| Crystal | Symmetry | Theory | Result |
|---|---|---|---|
| orthorhombic Sc$_2$Pt$_3$Si$_5$ | Ibam | DFT-r2SCAN | ⟨q$_{Bader}$⟩(Sc) 1.64 e; ⟨q$_{Bader}$⟩(Pt) -2.25 e; ⟨q$_{Bader}$⟩(Si) 0.69 e |
| B2 lithium auride | - | DFT-r2SCAN | computed bandgap energy 0.00 eV |